Crystal & Symmetry & System & Theory & Formation energy [eV/atom] & observed \\
\hline
Zr2Ni3Be14 intermetallic & R-3m & - & DFT (r2SCAN) & -0.3 & - \\
MnAlSb2O6 & P-1 & - & r²SCAN+rVV10 & -2.1 & - \\
CdMn6O8 (cadmium manganese oxide) & Fm-3m & - & DFT (r2SCAN) & -1.7 & - \\
Na2VF4 (sodium vanadium fluoride) & Cmmm & - & r²SCAN+U & -3.0 & - \\
Ge3Ir2S3 & R-3 & spin-restricted & DFT-PBE & -0.4 & - \\
YAuAl intermetallic & P-6m2 & - & DFT (r2SCAN) & -0.8 & - \\
Cs3Cr2I9 (cesium chromium iodide) & R3m & - & DFT-PBE & -0.9 & - \\
CsHfTaO5 (cesium hafnium tantalum oxide) & C2/m & - & DFT (r2SCAN) & -3.2 & - \\
K3CrF6 (potassium chromium fluoride) & R-3 & - & r²SCAN+U & -3.1 & K3CrF6 (phase not stated): formation enthalpy -2977 kJ/mol \\
RbSmO2 (rubidium samarium oxide) & R-3m & - & r²SCAN+rVV10 & -2.9 & - \\
VCl2F2 & P2/c & - & r²SCAN+rVV10 & -2.3 & - \\
KCu4As2 (potassium copper arsenide) & R-3m & - & r²SCAN+rVV10 & -0.2 & - \\
RbSrBr3 & R3c & - & DFT (r2SCAN) & -2.2 & - \\
Mg2RuH6 (magnesium ruthenium hydride) & Fm-3m & - & DFT (r2SCAN) & -0.4 & - \\
CrRuIrO6 (chromium ruthenium iridium oxide) & P42nm & - & DFT (r2SCAN) & -1.4 & - \\
lead tetrafluorostannate & P21/m & - & DFT (r2SCAN) & -2.4 & - \\
CaFe2B2 (calcium iron boride) & I4/mmm & - & DFT-PBE & -0.3 & - \\
Ni4BP & Pmc21 & - & DFT (r2SCAN) & -0.4 & - \\
BaLu2MgO5 & Pnma & - & hybrid DFT (HSE06) & -3.2 & - \\
Co2InTeSe2 & I-4m2 & - & DFT (r2SCAN) & -0.3 & - \\
ZrPtSi (zirconium platinum silicide) & P-62m & - & DFT (r2SCAN) & -1.2 & - \\
LiFeAs & Pnma & - & DFT-PBE & -0.4 & - \\
Hg3Tl2Ge2Te8 & C2 & - & r²SCAN+rVV10 & -0.2 & - \\
Li2PbO2 (lithium lead oxide) & Pm & - & DFT (r2SCAN) & -1.6 & - \\